Calculated properties

compound	space group	system	theory	remark	result	experiment
ordered In₀.₈Ga₀.₂Sb	R3m, No. 160	Te_Sb defect (site 3 of 5), 5% Te substitution	r2SCAN meta-GGA	-	density of states N(E) averaged over approximately EF ± 0.4 eV 0.088 states/eV per atom	-
BiSb3Te6	Cm	sheet, 3 layers	PBE+D3(BJ)	-	cleaving energy 0.46 J/m^2	-
Al₄C₅HfZr	R3m, No. 160	V_C[0] defect (site 3 of 5), supercell of 33 atoms	DFT (PBEsol)	-	density of states N(E) averaged over approximately EF ± 0.4 eV 0.178 states/eV per atom	-
Ga₂InP₃(010) slab	Imm2, No. 44	thickness t = 5.9 Å	DFT (PBEsol)	-	nearest-neighbor distance averaged over all atoms 2.373 angstrom; distance between the top and bottom atomic planes of the slab 4.553 angstrom; shortest interatomic contact 2.340 angstrom	-
NbBr₄ (niobium tetrabromide)	C2/m, No. 12	Te_Br defect (site 3 of 3), 12.5% Te substitution	r2SCAN+D3(BJ)	-	net magnetic moment of the simulation cell (spin only) 1 μ_B; max. atomic spin moment ms 0.417 μ_B	-
C₅Pb₂Si₃	C2, No. 5	Pbᵢ[0] defect, pure-element reservoirs, 30-atom supercell	PET-MAD-S 1.6 (machine-learned potential)	-	formation energy E_f 8.54 eV	-
PbSe₂Sn(100) slab	P4/nmm, No. 129	thickness t = 6.5 Å	DFT (PBE)	-	ionization energy 4.49 eV	-
InN₃ScY(11-20) slab	P3m1, No. 156	thickness t = 10.0 Å	DFT (PBE)	-	computed band gap 1.01 eV	-
SnSSe	P63mc	sheet, 4 layers	PBE+D3(BJ)	-	nearest-neighbor distance averaged over all atoms 2.643 angstrom; thickness between the outermost atoms 20.76 angstrom; mean layer spacing 5.893 angstrom	-
arsenopyrite (iron arsenic sulfide)	-	(010) surface, thickness t = 14.0 Å	DFT (PBEsol)	doubtful	γ_surf 1.50 J/m^2	-
rutile (titanium dioxide)	-	(001) surface, thickness t = 4.4 Å	DFT (PBE)	-	nearest-neighbor distance averaged over all atoms 1.880 angstrom; distance between the top and bottom atomic planes of the slab 2.884 angstrom; shortest interatomic contact 1.862 angstrom	-
GeMg₂S₈SiZn₂	C2/m, No. 12	-	r2SCAN meta-GGA	-	heat of formation -0.82 eV/atom	-
L21 Cu₂InLu	-	-	DFT (PBEsol)	-	unit-cell edge length a 6.451 angstrom; crystallographic density Dx 10.31 g/cm³; nearest-neighbor distance averaged over all atoms 2.793 angstrom; shortest interatomic contact 2.793 angstrom	a = 6.509 Å (MnCu2Al type)
CNb₂Sb MAX phase(11-20) slab	P6₃/mmc, No. 194	thickness t = 5.0 Å	r2SCAN+SOC	doubtful: it includes the strain energy of another functional's geometry	γ_surf 1.84 J/m^2	-
InGa3As4	R3m	Fe substituting for Ga (site 2 of 3), 1 in 12	DFT (PBE)	doubtful: the moment doesn't fit the electron count, so bands are partly filled on this k-mesh	computed energy of the lowest unoccupied state relative to the highest occupied state 0.000 eV	-
Pt2GeSi	Pmn21	(100) surface, 3.7 Å film	DFT (PBE)	-	γ_surf 0.86 J/m^2	-